We ran r²SCAN+rVV10 on the reaction MoO2Cl2 → MoO2Cl* + Cl* at a full inhibitor layer of acetylacetone (enol) (bound by Hacac → C5H7O2* + ½ H2; 3.3 per nm²), less one molecule per cell, on clean Mo(110) surface (1.54 nm² cell) (remark: not checked against measurements; from a constrained structure, not a true saddle; its electronic state is in doubt) and found that its apparent activation energy relative to the separated reactants is -2.73 eV and its activation energy from the adsorbed state is 0.57 eV.
When *CCHCHCCCHO → *CCHCHCCCO + *H over Rh(211) is calculated with optB88-vdW//rev-vdW-DF2 (remark: not checked against measurements), the reaction energy with each species adsorbed separately is 0.15 eV.
When the reaction InCH3(g) + NH2* → NH(InH(CH3))* (insertion in a surface bond) at a surface Ga atom on GaN(0001) with H background coverage around the reaction site (H on three top atoms in four, a neighbouring Ga bears H, 1.05 nm² cell) is calculated with r²SCAN+rVV10 (remark: the surface rearranged as it relaxed), the product-state bond length of the newly formed In–N bond is 2.03 angstrom and the product-state bond length of the newly formed In–H bond is 2.05 angstrom.
When randomly placed interstitial O atoms in TiSi2 in Fddd (2.9 per 100 lattice sites) is calculated with r²SCAN on PBEsol geometries (remark: the interstitials may not be on their most stable site), the electronic density of states at the Fermi energy, N(E_F) is 0.32 states/(eV atom).
We ran r²SCAN on an In atom (neighbours O at 2.16, 2.23, 2.26, 2.27 and 2.29 Å; H at 1.80 Å; nearest metal Ga at 3.17 Å; 1.8 Å from the defect) at an O vacancy holding one H (charge -1; as H on metal; the missing O was bonded to 3 In; nearest metals In at 1.6 Å, In at 2.1 Å, In at 2.2 Å, Ga at 2.9 Å and Ga at 3.5 Å) in InGaZnO4 (amorphous, quench rate = 3 K/ps) (remark: such values missed their lab check, which had only other elements; a learned potential made the glass; metals trap two of the electrons, and in HSE06 such forms are almost never as stable as charge +1; the sign means little, as η is near 1) and found that its quadrupole coupling constant C_Q of ¹¹⁵In is -169 MHz and its EFG asymmetry parameter η is 0.97.
We ran r²SCAN+rVV10//rev-vdW-DF2 on the bond-breaking step that turns adsorbed AlCl2I into adsorbed AlClI plus chlorine adatom on Al/Rh-terminated RhAl(110) (remark: the same calculation in rev-vdW-DF2 missed its lab check; the saddle has no imaginary mode on a rigid slab) and found that its TS energy vs. gas-phase reactant is -2.67 eV.
We ran ωB97X-D3(BJ) on gaseous HfOCl2⁺ (doublet, cation of: dichlorooxohafnium) and found that its d(Hf–O) is 1.925 angstrom, its distance from central Hf to ligand Cl is 2.256 angstrom, its Cl–Hf–Cl valence angle is 114 degrees and its ∠Cl–Hf–O is 108 degrees.
We ran r²SCAN-D4//PBE0-D3(BJ) on the gas-phase reaction RhBr3 + SiH4 → RhHBr2 + SiH3Br (remark: not checked against measurements; a ground state's spin is unsure) and found that its ΔH_298K for the reaction is -42.7 kJ mol⁻¹.
We ran G0W0@r²SCAN + r²SCAN relaxation energies on Be on Y's site in cubic Y2O3 in Ia-3 (on the 8a site with 6 O neighbours at a mean 2.28 Å) (remark: the host's gap may be too narrow; the carriers probably lie mostly on the host's atoms; not converged with the cell's size; not checked against measurements) and found that its ε(+3/+2) − E_v is 1.21 eV.
We ran r²SCAN+rVV10 on AlN (wurtzite), Ca content 8.33% and Zr content 8.33% of cation sites ((0001) film at -3% biaxial strain, one quasi-random Al40Ca4Zr4N48 cell) (remark: not checked against measurements) and found that its a-axis lattice parameter is 3.110 angstrom and its unit-cell parameter c is 5.164 angstrom.
When an m-HfO2 (010) slab in vacuum (P21/c, 6 cation layers) (at +3% biaxial strain, bare) is calculated with HSE06 on r²SCAN+rVV10 geometries (remark: this method missed its lab check; the k-mesh can miss a band edge), the IP (bulk VBM, average of both sides) is 8.99 eV.
When the reaction CHCH2CCCHCHC* + O* → CHCHCCCHCHC* + OH* on Ir(211) is calculated with optB88-vdW//rev-vdW-DF2 (remark: the same calculation in rev-vdW-DF2 missed its lab check), the barrier height from the separately adsorbed reactants is 0.94 eV.
We ran RPBE on r²SCAN geometries on vacancy-mediated migration of copper in Ti2N in P42/mnm, #136 (on Ti's site, paired with a vacancy of Ti) (remark: not checked against measurements) and found that its impurity–vacancy binding energy (positive if attractive) is 0.38 eV.
We ran r²SCAN+rVV10 on Be-substituted polar orthorhombic Hf0.5Zr0.5O2 with Be on 3.12% of cation sites and 1.56% of the O sites vacant to compensate it ((001) film at -2% biaxial strain, one quasi-random Zr16Hf15BeO63 cell) and found that its mass per unit volume is 8.192 g/cm³ and its effective polar phonon wavenumber is 325 1/cm.
We ran r²SCAN+rVV10 on acetic acid adsorbed on bare rutile SnO2(110) (coverage 0.78 per nm², intact) (remark: depends on the slab's thickness; at best metastable, as a reacted form is lower in r2SCAN+rVV10) and found that its adsorption energy (negative if bound) is -1.58 eV.
We ran HSE06 on GaN (wurtzite), Be content 25% and Sn content 25% of cation sites (stress-free, one quasi-random Ga24Be12Sn12N48 cell) (remark: this method missed its lab check) and found that its computed VBM–CBM gap (counting any defect levels) is 2.30 eV.